First-principles data

At the r²SCAN+DMFT at 600 K with a fixed double counting level, MnNi₂Pt₃ in Cmmm, #65 (double counting: fixed, kelvin: 600) shows a magnetic ions' share of the states at the poorer edge of the gap by DMFT, taken as 0 if there is no gap or a wide band sets it of 0.00 %.
According to r²SCAN+DMFT at 600 K with a fixed double counting, YCo₂Al in Pmma, #51 (double counting: fixed, kelvin: 600) has a magnetic ions' share of the states at the poorer edge of the gap by DMFT, taken as 0 if there is no gap or a wide band sets it of 0.00 %.